When a neutral Se-on-S antisite (site 5 of 5) in Mo4S5Se3 in P3m1 (36-atom cell, from the pure elements) is calculated with PBE+D3(BJ), the formation energy is 0.46 eV.
We ran r2SCAN meta-GGA on a neutral Pt-on-Al antisite defect in D0c Pt$_{3}$Al (32-atom cell, Pt-rich) and found that its formation energy is 0.97 eV.
We ran SevenNet-0 (machine-learned potential) on neutral interstitial B in Fe$_{2}$Co$_{21}$B$_{6}$ in #225 (29-atom cell, from the pure elements) and found that its formation energy is 0.42 eV.
We ran DFT-LDA on the neutral vacancy in Cu in #139 (under -0.8% of biaxial strain in the (001) plane, 27-atom cell, from the pure elements) (remark: doubtful: it includes the strain energy of another functional's geometry) and found that its formation energy is 1.58 eV. In experiments on Cu (fcc, Fm-3m), the vacancy formation energy is 1.27 eV (quenching).
When a Te_S^0 center (site 2 of 2) in trigonal Cd3SSeTe in P3m1 (relative to the pure elements, supercell of 36 atoms) is calculated with PBE+D3(BJ) (remark: doubtful: it includes the strain energy of another functional's geometry), the formation energy is 0.39 eV.
When a neutral Se vacancy (site 2 of 3) in Zn5SSe3Te in Imm2 (30-atom cell, from the pure elements) is calculated with DFT (PBEsol) (remark: doubtful: it includes the strain energy of another functional's geometry), the formation energy is 3.71 eV.
When neutral F at an interstitial site in GeSiO$_{4}$ in #4 (24-atom cell, from the pure elements) is calculated with DFT (PBE) (remark: doubtful: it includes the strain energy of another functional's geometry), the formation energy is 0.46 eV.
When a neutral Ga-on-Se antisite defect (site 2 of 2) in InGa$_{3}$Te$_{2}$Se$_{2}$ in #156 (32-atom cell, from the pure elements) is calculated with PBE+D3(BJ) (remark: doubtful), the formation energy is 2.22 eV.
We ran MACE-MPA-0 (machine-learned potential) on a neutral As-on-Sb antisite defect (site 3 of 3) in Al$_{2}$AsSb in #1 (24-atom cell, from the pure elements) and found that its formation energy is -0.68 eV.
We ran PET-OMat-S (machine-learned potential) on neutral interstitial S in WMoS$_{4}$ in #187 (24-atom cell, from the pure elements) (remark: doubtful: it includes the strain energy of another functional's geometry) and found that its formation energy is 3.12 eV.
When a neutral S vacancy in 2H-WS2 in P63/mmc (24-atom cell, W-rich) is calculated with PET-OMat-S (machine-learned potential) (remark: doubtful: it includes the strain energy of another functional's geometry), the formation energy is 1.77 eV.
When a neutral Al vacancy (site 1 of 2) in GaAl3N4 in P-42m (under -3% of biaxial strain in the (001) plane, 32-atom cell, from the pure elements) is calculated with DFT (PBE) (remark: doubtful: it includes the strain energy of another functional's geometry), the formation energy is 8.87 eV.